First-principles data

Q: What does r2SCAN ΔSCF give for Be on Ga's site next to Si on Ga's site in zinc-blende GaAs (F-43m) (charge 0, atom: Be with 4 As at 2.28 to 2.34 Å, part of the defect) (remark: such values missed their lab check, which had only other elements; one k-point can split like atoms by about 0.3 eV)?
A: The Be 1s binding energy minus that of beryllium substituting for gallium in charge state -1 is 0.30 eV.

Q: What does r2SCAN ΔSCF give for the Be_Ga-S_As complex in CuAu-I ordered InGaAs₂ (In and Ga in alternate (001) planes (the real alloy is mostly random), charge 0, atom: Be with 1 S at 2.31 Å and 3 As at 2.31 to 2.32 Å, part of the defect) (remark: such values missed their lab check, which had only other elements; one k-point can split like atoms by about 0.3 eV)?
A: The Be 1s binding energy minus that of beryllium substituting for gallium in charge state -1 is 0.77 eV.